## Si, interstitial scandium atom (Sc_i), net spin 2 μB at charge +1 and 3 μB at charge 0
HSE06 results
remark: the spin is unsure; such values missed their lab check
emission bandwidth at 0 K for electron capture by a center of charge +1: 0.08 eV
free-to-bound emission linewidth at 0 K (hole capture in charge state 0): 0.10 eV

## alpha-quartz SiO2 in P3_221, no. 154, substitutional iron on the silicon site (Fe_Si), net spin 4 μB at charge 0 and 5 μB at charge -1, in a metastable form at charge -1
HSE06 results
remark: such values missed their lab check
emission bandwidth at 0 K for electron capture by a center of charge 0: 0.65 eV
free-to-bound emission linewidth at 0 K (hole capture in charge state -1): 0.58 eV

## 4H-SiC in P6_3mc, no. 186, substitutional magnesium on the silicon site (Mg_Si), on the quasi-cubic site of Si, net spin 3 μB at charge +1 and 2 μB at charge 0
DD-r2SCAN results
remark: such values missed their lab check
emission bandwidth at 0 K for electron capture by a center of charge +1: 0.39 eV

## Si2N2O in Cmc21, vacancy of N, net spin 1 μB at charge 0 and 0 μB at charge -1
HSE06 results
remark: the same atoms are lower as another defect; such values missed their lab check
emission bandwidth at 0 K for electron capture by a center of charge 0: 0.65 eV
free-to-bound emission linewidth at 0 K (hole capture in charge state -1): 0.64 eV

## ZnO, oxygen divacancy (V_O–V_O), net spin 1 μB at charge +1 and 0 μB at charge 0
DD-r2SCAN results
remark: one charge is never the lowest (negative U); the pair isn't bound at some charges; such values missed their lab check
free-to-bound emission linewidth at 0 K (hole capture in charge state 0): 0.36 eV

## beta-Si3N4 in P6_3/m, no. 176, substitutional zirconium on the silicon site (Zr_Si), net spin 1 μB at charge -1 and 0 μB at charge -2
DD-r2SCAN results
remark: such values missed their lab check
free-to-bound emission linewidth at 0 K (hole capture in charge state -2): 0.75 eV

## m-HfO2, substitutional lead on the hafnium site (Pb_Hf), net spin 1 μB at charge -1 and 0 μB at charge -2
r2SCAN results
remark: one charge is never the lowest (negative U); such values missed their lab check
emission bandwidth at 0 K for electron capture by a center of charge -1: 0.55 eV

## GaAs, interstitial iridium atom (Ir_i), net spin 2 μB at charge +1 and 1 μB at charge 0, in a metastable form at charge +1
HSE06 results
remark: the spin is unsure; such values missed their lab check
emission bandwidth at 0 K for electron capture by a center of charge +1: 0.08 eV

## monoclinic ZrO2, substitutional mercury on the zirconium site (Hg_Zr), net spin 1 μB at charge -1 and 0 μB at charge -2
DD-r2SCAN results
remark: one charge is never the lowest (negative U); such values missed their lab check
emission bandwidth at 0 K for electron capture by a center of charge -1: 0.49 eV

## GaN, interstitial titanium atom (Ti_i), net spin 0 μB at charge +4 and 1 μB at charge +3
HSE06 results
remark: an unsure charge correction; such values missed their lab check
emission bandwidth at 0 K for electron capture by a center of charge +4: 0.46 eV

## α-Al2O3 in R-3c, no. 167, substitutional phosphorus on the aluminum site (P_Al), net spin 0 μB at charge +2 and 1 μB at charge +1
DD-r2SCAN results
remark: one charge is never the lowest (negative U); such values missed their lab check
free-to-bound emission linewidth at 0 K (hole capture in charge state +1): 0.78 eV

## AlN, substitutional germanium on the nitrogen site (Ge_N), net spin 3 μB at charge +2 and 2 μB at charge +1
DD-r2SCAN results
remark: such values missed their lab check
emission bandwidth at 0 K for electron capture by a center of charge +2: 0.51 eV
free-to-bound emission linewidth at 0 K (hole capture in charge state +1): 0.49 eV